Calculated properties

optB88-vdW//rev-vdW-DF2 run on C adlayer on the Si-terminated C54 TiSi2(111) surface, 1.36 nm² cell (remark: not checked against measurements; the surface itself rearranges; at best metastable in rev-vdW-DF2; lies above a mixture of thinner and denser layers in rev-vdW-DF2) finished: average formation energy per adsorbate at a coverage of 11.0 nm⁻², relative to gas-phase CH4 and H2 = 2.00 eV
r²SCAN+rVV10//rev-vdW-DF2 run on surface-bound OH on the mixed Al/Co-terminated (110) plane of CoAl, 0.91 nm² cell (remark: not checked against measurements; the surface itself rearranges; the energy of spin polarization is rev-vdW-DF2's; the slab's lower magnetic state isn't used) finished: average formation energy per adsorbate at a coverage of 17.6 nm⁻², relative to gas-phase H2O and H2 = -0.80 eV
r²SCAN+rVV10//rev-vdW-DF2 run on RuAl(100)-Al surface carrying an atomic F adlayer, 1.07 nm² cell (remark: not checked against measurements; may be too high, as it was run without spin) finished: E_form per adsorbate (mean, 0.9 nm⁻², F2(g) reference) = -4.86 eV, E_form per adsorbate (mean, 5.6 nm⁻², F2(g) reference) = -4.62 eV, E_form per adsorbate (mean, 9.3 nm⁻², F2(g) reference) = -4.51 eV, E_form per adsorbate (mean, 16.7 nm⁻², F2(g) reference) = -4.28 eV
rev-vdW-DF2 run on Al-terminated (110) facet of γ-phase TiAl with adsorbed N atoms, 1.37 nm² cell (remark: not checked against measurements; the surface itself rearranges; may be far too high, as forms that rebuild the surface were set aside) finished: E_form per adsorbate (mean, 14.6 nm⁻², N2(g) reference) = -1.78 eV
RPBE//rev-vdW-DF2 run on CN on Rh(111), 1.01 nm² cell finished: mean formation energy per adsorbate at 9.9 per nm², referenced to CH4(g), NH3(g) and H2(g) = 3.49 eV, mean formation energy per adsorbate at 10.9 per nm², referenced to CH4(g), NH3(g) and H2(g) = 3.63 eV, mean formation energy per adsorbate at 12.9 per nm², referenced to CH4(g), NH3(g) and H2(g) = 3.91 eV, mean formation energy per adsorbate at 15.9 per nm², referenced to CH4(g), NH3(g) and H2(g) = 4.44 eV
r²SCAN+rVV10//rev-vdW-DF2 run on an adlayer of OH on Si-terminated NiSi2(111), 1.15 nm² cell (remark: not checked against measurements) finished: average formation energy per adsorbate at a coverage of 0.9 nm⁻², relative to gas-phase H2O and H2 = -1.29 eV, average formation energy per adsorbate at a coverage of 3.5 nm⁻², relative to gas-phase H2O and H2 = -1.26 eV, average formation energy per adsorbate at a coverage of 5.2 nm⁻², relative to gas-phase H2O and H2 = -1.20 eV, average formation energy per adsorbate at a coverage of 7.8 nm⁻², relative to gas-phase H2O and H2 = -1.15 eV
optB88-vdW//rev-vdW-DF2 run on an adlayer of CH3O on Ni-terminated δ-Ni2Si(100) (axes b < a < c), 1.05 nm² cell (remark: not checked against measurements; the surface itself rearranges) finished: mean formation energy per adsorbate at 8.6 per nm², referenced to CH4(g), H2O(g) and H2(g) = 0.55 eV, mean formation energy per adsorbate at 9.6 per nm², referenced to CH4(g), H2O(g) and H2(g) = 0.63 eV
RPBE//rev-vdW-DF2 run on adlayer of EtCp on Ni/Si-terminated NiSi(010) (axes b < a < c), 1.73 nm² cell (remark: not checked against measurements; lies above a mixture of thinner and denser layers in rev-vdW-DF2) finished: average formation energy per adsorbate at a coverage of 4.0 nm⁻², relative to gas-phase CH4 and H2 = 8.74 eV
r²SCAN+rVV10//rev-vdW-DF2 run on (CH3)3CN/Mo5Si3(110) adlayer system with Si termination, 1.01 nm² cell (remark: not checked against measurements; the surface itself rearranges; a forced packing, past saturation) finished: mean formation energy per adsorbate at 5.0 per nm², referenced to CH4(g), NH3(g) and H2(g) = 3.41 eV
RPBE//rev-vdW-DF2 run on an adlayer of MeCp on Ir(211), 1.82 nm² cell (remark: not checked against measurements; a forced packing, past saturation) finished: average formation energy per adsorbate at a coverage of 3.8 nm⁻², relative to gas-phase CH4 and H2 = 7.27 eV, average formation energy per adsorbate at a coverage of 4.4 nm⁻², relative to gas-phase CH4 and H2 = 8.17 eV
optB88-vdW//rev-vdW-DF2 run on I-covered Ru(0001) surface (atomic I adlayer), 1.02 nm² cell finished: E_form per adsorbate (mean, 1.0 nm⁻², I2(g) reference) = -2.51 eV, E_form per adsorbate (mean, 2.0 nm⁻², I2(g) reference) = -2.51 eV, E_form per adsorbate (mean, 2.9 nm⁻², I2(g) reference) = -2.51 eV, E_form per adsorbate (mean, 3.9 nm⁻², I2(g) reference) = -2.50 eV, E_form per adsorbate (mean, 4.9 nm⁻², I2(g) reference) = -2.41 eV, E_form per adsorbate (mean, 5.9 nm⁻², I2(g) reference) = -2.26 eV
RPBE//rev-vdW-DF2 run on CN adsorbed on Al-terminated θ-CuAl2(001), 1.46 nm² cell (remark: not checked against measurements; the surface itself rearranges) finished: mean formation energy per adsorbate at 4.1 per nm², referenced to CH4(g), NH3(g) and H2(g) = 2.64 eV, mean formation energy per adsorbate at 6.8 per nm², referenced to CH4(g), NH3(g) and H2(g) = 2.83 eV
RPBE//rev-vdW-DF2 run on adlayer of Cp on Mo/N-terminated β-Mo2N(001), 1.62 nm² cell (remark: not checked against measurements; a forced packing, past saturation; the program warned about an electronic state) finished: average formation energy per adsorbate at a coverage of 4.3 nm⁻², relative to gas-phase CH4 and H2 = 6.76 eV, average formation energy per adsorbate at a coverage of 5.6 nm⁻², relative to gas-phase CH4 and H2 = 7.49 eV
RPBE//rev-vdW-DF2 run on an adlayer of atomic Al on Al/Ni-terminated NiAl(110), 0.94 nm² cell (remark: not checked against measurements; at best metastable in rev-vdW-DF2) finished: ΔE_f per adsorbate at 14.9 nm^-2 vs. Al(s), mean = -0.15 eV
rev-vdW-DF2 run on overlayer of fluorine adatoms on the ZrSi2(021) slab terminated by Si (bulk axes c < a < b), 0.92 nm² cell (remark: not checked against measurements; lies above a mixture of thinner and denser layers in rev-vdW-DF2) finished: E_form per adsorbate (mean, 4.4 nm⁻², F2(g) reference) = -4.08 eV
rev-vdW-DF2 run on surface-bound CHC on the mixed Si/Ti-terminated (0001) plane of Ti5Si3, 1.44 nm² cell (remark: not checked against measurements; the program warned about an electronic state) finished: average formation energy per adsorbate at a coverage of 0.7 nm⁻², relative to gas-phase CH4 and H2 = 0.86 eV, average formation energy per adsorbate at a coverage of 2.8 nm⁻², relative to gas-phase CH4 and H2 = 1.45 eV, average formation energy per adsorbate at a coverage of 3.5 nm⁻², relative to gas-phase CH4 and H2 = 1.78 eV, average formation energy per adsorbate at a coverage of 5.6 nm⁻², relative to gas-phase CH4 and H2 = 2.34 eV, average formation energy per adsorbate at a coverage of 6.9 nm⁻², relative to gas-phase CH4 and H2 = 2.66 eV